Q: What does DFT (PBEsol) give for Ge5O6 (P21/c) (remark: doubtful: it includes the strain energy of another functional's geometry)?
A: The ΔE_f is -1.38 eV per atom.

Task: estimate the DFT (PBEsol) result for O5SnW (I4mm, no. 107).
Answer: ΔE_f -1.67 eV per atom

Task: estimate the SevenNet-0 (machine-learned potential) result for BaCOTi (P3m1, no. 156) (remark: doubtful: it relaxed to a cell whose proportions differ from the given one's by over 8%).
Answer: ΔE_f -1.08 eV per atom

Task: estimate the DFT (LDA) result for rocksalt tin monotelluride.
Answer: ΔE_f -0.30 eV per atom
Experimentally, SnTe (Fm-3m) has a formation enthalpy of -61.9 kJ/mol (298.15 K).

Q: What does rev-vdW-DF2 give for AsB2N (P-6m2, no. 187)?
A: The ΔE_f is 0.68 eV per atom.

Task: estimate the DFT (PBEsol) result for C2HfSi (R3m, no. 160).
Answer: ΔE_f -0.06 eV per atom

Q: What does rSCAN give for ordered NbGa0.75Al0.25 (Pmmm, no. 47) (remark: doubtful: it includes the strain energy of another functional's geometry)?
A: The ΔE_f is -0.31 eV per atom.

Q: What does PBE+U give for CuMgO4V (Cmcm, no. 63)?
A: The ΔE_f is -2.22 eV per atom.

Q: What does DFT (PBEsol) give for W2GeSi3 (Cmmm)?
A: The ΔE_f is -0.33 eV per atom.

Task: estimate the DFT (PBEsol) result for C3Si5 (Cmm2, no. 35).
Answer: ΔE_f 0.44 eV per atom

Task: estimate the vdW-DF-cx result for ordered PdCoGe0.5Si1.5 (Pm, no. 6) (remark: doubtful: it includes the strain energy of another functional's geometry).
Answer: ΔE_f -0.51 eV per atom

Q: What does PBE+U give for Na2Mn3O4 (C2/c)?
A: The ΔE_f is -1.81 eV per atom.